[GGA-PBEsol] α-cristobalite SiO2(101) surface with 4.9 single silanol groups per nm², band of the O-H stretch of hydrogen-bonded OH bonded to Al and Si (one mode per cell) at the reacting site after the step Al-O-H* + HfCl4 → Al-O-HfCl3* + HCl (earlier: AlMe3 monomer binds at O-H and loses Me as CH4, then H2O replaces the grafted group's Me with OH, releasing CH4 (twice)), simulation cell of 1.6 nm² (remark: the product may have lower forms): average length of the bonds undergoing the stretching vibration = 1.019 Å